Formula; Symmetry; System; Functional; Result
Nb₂VN₃; P6̄m2, hexagonal; under 16 GPa; LDA; volume change -4.072 %
WHfTe4; -; sheet, +1% biaxial strain in its plane; PBE; lowest optical phonon frequency at Γ (imaginary shown as negative) 54.05 cm-1
Al₃GaS₆; R3, rhombohedral; uniaxial strain ε = +0.75% along [0001]; PBE; cell volume per atom 17.9 Å3/atom
Al₅P₃As₂; R3m, rhombohedral; +3% equibiaxial strain in (0001); PBE+D3(BJ); direction-averaged hole mass mh (harmonic mean) 0.297 m_e